First-principles data

interstitial Cl in amorphous Ga-Zn-O with an Ga/Zn atomic ratio of 1/1 (mean over sites, Fermi level at the conduction band minimum, against ½Cl2) was studied in DFT (r2SCAN) (remark: a learned potential made the glass; not checked against measurements), where its ΔEf (charge -1) equals -1.42 eV.

Within ωB97X-D3(BJ), the reactant complex of the gas-phase ligand exchange Nb(CH3)2F3 + Al(CH3)3 → Nb(CH3)3F2 + Al(CH3)2F (singlet) is found to have an entropy change from the isolated reactants at 298 K and 1 bar of -172.7 J/(mol K) and a sum of Hirshfeld charges on the atoms of the first reactant of 0.15 e.

He bound to the Si vacancy in IrSi (iridium monosilicide) [Pnma] (He next to 6 Ir and 2 Si, including the vacancy's formation, He taken from He gas, removed Si referred to the pure element) was studied in r2SCAN+rVV10 on rescaled r2SCAN geometries (remark: not checked against measurements), where its solution energy E_sol excluding zero-point energy equals 5.16 eV and its impurity solution energy after r2SCAN zero-point correction equals 5.23 eV.

Within r2SCAN molecular dynamics, one impact of a neutral 5 eV Cl atom on amorphous SiO₂ with 1.4 free OH groups per nm² (incident along the normal, aimed at a point 0.1 Å from the highest Si atom, on a line that passes 1.28 Å from O at the top and 1.96 Å from H 0.1 Å above the top, slab at 0 K) (remark: the total energy wasn't well conserved; one trajectory, not a mean; a learned potential made the glass) is found to have a highest recoil energy among the slab's oxygen atoms of 1.57 eV, a highest recoil energy among the slab's silicon atoms of 0.64 eV and a highest recoil energy among the slab's hydrogen atoms of 0.20 eV.

Within r2SCAN+rVV10, the Ag(100) surface carrying 3.0 adsorbed fluorine atoms per nm², with no termination before adsorption (1.33 nm² cell) is found to have a mean Bader charge of added F bonded to 4 Ag of -0.73 e and an average F–Ag bond length of added F bonded to 4 Ag of 2.391 Å.

Within harmonic transition-state theory on RPBE//rev-vdW-DF2, the surface step Rh(acac)3* → Rh(acac)2* + acac* on a slab of Rh(111) carrying 0.6 preadsorbed acetylacetonate per nm² (1.57 nm² cell, acac: acetylacetonate) (remark: an earlier saddle may be higher; may be too fast, as any rise to the separated fragments isn't counted; the reactant is unbound in this method, so this means little) is found to have a log₁₀ of the forward rate constant kf (s⁻¹) at 200 °C of -2.4, a log₁₀ of the forward rate constant kf (s⁻¹) at 300 °C of 0.4 and a log₁₀ of the forward rate constant kf (s⁻¹) at 400 °C of 2.4.

Within RPBE//rev-vdW-DF2, HCOOH* → HCO* + OH* on PF₃/Mo(110) (PF₃ precoverage = 3.6 nm⁻²) (1.12 nm² cell) (remark: any barrier to entering the layer is left out) is found to have a saddle-point energy with respect to the gaseous reactant of -0.48 eV.

Within r2SCAN+rVV10 on rescaled rev-vdW-DF2 geometries, outward diffusion of F at the Al-terminated NiAl(100) surface (1.5 F atoms/nm², from its most stable site 2.15 to 4.3 Å deep to that up to 2.15 Å deep) (remark: not checked against measurements) is found to have an Ea (overall, without ZPE) of 0.15 eV.